DFT results

| crystal | symmetry | case | theory | result | experiment |
|---|---|---|---|---|---|
| CuPt-ordered InGaP2 | R3m | - | PBEsol | lowest optical phonon at the zone centre (negative if imaginary) 62.98 cm⁻¹ | - |
| trigonal GaAlAs2 | No. 156 | -1.6% biaxial strain parallel to (0001) | PBE+D3(BJ) | lowest optical phonon at the zone centre (negative if imaginary) 58.78 cm⁻¹ | - |
| tetragonal SiGe | No. 119 | - | Tersoff (force field) | lowest optical phonon at the zone centre (negative if imaginary) 144.7 cm⁻¹ | - |
| monoclinic MgCd2SeTe2 | No. 8 | +3% uniaxial deformation along [010] | PBEsol | lowest optical phonon at the zone centre (negative if imaginary) 40.16 cm⁻¹ | - |
| AuCu2 | P-3m1 | - | PBEsol | lowest optical phonon at the zone centre (negative if imaginary) 73.67 cm⁻¹ | - |
| rhombohedral Al2CO | No. 160 | using the Ga2CO cell parameters | SevenNet-l3i5 (machine-learned potential) | lowest optical phonon at the zone centre (negative if imaginary) 182.4 cm⁻¹ | - |
| cubic CsPbF3 | Pm-3m | +2% biaxial strain in the (001) plane, other dimensions held | WC | lowest optical phonon at the zone centre (negative if imaginary) -52.19 cm⁻¹ | - |
| tetragonal GeSiO4 | No. 109 | - | LDA | lowest optical phonon at the zone centre (negative if imaginary) 188.7 cm⁻¹; mean electronic relative permittivity 3.800; long-wavelength refractive index (mean over directions) 1.949; birefringence (extraordinary less ordinary index) 0.070 | - |
| hexagonal Ga2TeSe | No. 187 | +0.8% uniaxial deformation along [1-100] | PBE+D3(BJ) | lowest optical phonon at the zone centre (negative if imaginary) 19.04 cm⁻¹ | - |
| tetragonal Ti2Ag | No. 139 | -1.5% uniaxial deformation along [110] | LDA | lowest optical phonon at the zone centre (negative if imaginary) 129.1 cm⁻¹ | - |
| orthorhombic BaSnTi2O6 | No. 38 | - | SevenNet-0 (machine-learned potential) | lowest optical phonon at the zone centre (negative if imaginary) -43.55 cm⁻¹ | - |
| L10 FePt | P4/mmm | - | EAM (force field) | lowest optical phonon at the zone centre (negative if imaginary) 161.0 cm⁻¹ | - |
| LiAgF2 | R-3m | -3% uniaxial strain along [1-100], other dimensions held | PBE | lowest optical phonon at the zone centre (negative if imaginary) 85.42 cm⁻¹; mean electronic relative permittivity 3.929; long-wavelength refractive index (mean over directions) 1.982 | - |
| tetragonal InAgO | No. 123 | - | PBEsol | lowest optical phonon at the zone centre (negative if imaginary) -81.27 cm⁻¹ | - |
| cubic MgS | No. 216 | +1.5% uniaxial deformation along [111] | SCAN | lowest optical phonon at the zone centre (negative if imaginary) 329.7 cm⁻¹ | - |
| t-ZrO2 | - | - | r2SCAN | lowest optical phonon at the zone centre (negative if imaginary) 102.8 cm⁻¹; mean electronic relative permittivity 5.075; long-wavelength refractive index (mean over directions) 2.253; birefringence (extraordinary less ordinary index) -0.130 | electronic permittivity 4.9 (tetragonal, orientation average); ZrO2 (baddeleyite, P21/c): size of the birefringence 0.07 (greatest minus least index); ZrO2 (tetragonal, P42/nmc): refractive index 2.05 (film, visible region, approximate) |
| rhombohedral GaScO3 | No. 160 | using the GaAlO3 cell parameters | PBEsol | lowest optical phonon at the zone centre (negative if imaginary) 97.67 cm⁻¹; mean electronic relative permittivity 4.641; long-wavelength refractive index (mean over directions) 2.154; birefringence (extraordinary less ordinary index) -0.057 | - |
| tetragonal AuTlTe2 | No. 119 | - | r2SCAN | lowest optical phonon at the zone centre (negative if imaginary) 32.53 cm⁻¹ | - |
| rhombohedral Ga2In2PSb3 | No. 160 | - | MACE-MPA-0 (machine-learned potential) | lowest optical phonon at the zone centre (negative if imaginary) 32.14 cm⁻¹ | - |
| monoclinic Y3Sc2InN6 | No. 8 | - | SevenNet-0 (machine-learned potential) | lowest optical phonon at the zone centre (negative if imaginary) 112.0 cm⁻¹ | - |
| tetragonal Zn2SSe | No. 115 | +3% biaxial strain parallel to (100) | PBEsol | lowest optical phonon at the zone centre (negative if imaginary) 78.89 cm⁻¹ | - |
| MgCd2ZnO4 | P3m1 | - | PBEsol | lowest optical phonon at the zone centre (negative if imaginary) 35.51 cm⁻¹ | - |
| tetragonal Pb2TiSnO6 | No. 123 | - | PBEsol | lowest optical phonon at the zone centre (negative if imaginary) -205.6 cm⁻¹ | - |
| trigonal MgZnO2 | No. 156 | +3% [0001] uniaxial strain, lateral dimensions fixed | PBEsol | lowest optical phonon at the zone centre (negative if imaginary) 129.2 cm⁻¹; mean electronic relative permittivity 3.848 | - |
| tetragonal HfZr2SiO8 | No. 115 | - | PBE | lowest optical phonon at the zone centre (negative if imaginary) -227.3 cm⁻¹; mean electronic relative permittivity 5.375; long-wavelength refractive index (mean over directions) 2.318 | - |
| cubic OsPb | No. 198 | - | PBE | lowest optical phonon at the zone centre (negative if imaginary) 31.44 cm⁻¹ | - |
| tetragonal GeBi2Te4 | No. 119 | - | MACE-MPA-0 (machine-learned potential) | lowest optical phonon at the zone centre (negative if imaginary) -89.49 cm⁻¹ | - |
| trigonal Si2GeSn | No. 156 | (0001)-plane biaxial strain: +2%, cell clamped out of plane | GFN1-xTB (tight binding) | lowest optical phonon at the zone centre (negative if imaginary) 43.72 cm⁻¹ | - |
| orthorhombic KLaTi2O6 | No. 38 | - | SevenNet-0+D3(BJ) (machine-learned potential) | lowest optical phonon at the zone centre (negative if imaginary) 53.26 cm⁻¹ | - |
| TiWIr2 | P4/mmm | - | MACE-MPA-0 (machine-learned potential) | lowest optical phonon at the zone centre (negative if imaginary) 68.84 cm⁻¹ | - |
| B2 ScRu | - | +3% uniaxial deformation along [110] | SevenNet-l3i5 (machine-learned potential) | lowest optical phonon at the zone centre (negative if imaginary) 152.9 cm⁻¹ | - |
| orthorhombic RuGeO4 | No. 65 | - | SevenNet-l3i5 (machine-learned potential) | lowest optical phonon at the zone centre (negative if imaginary) 106.0 cm⁻¹ | - |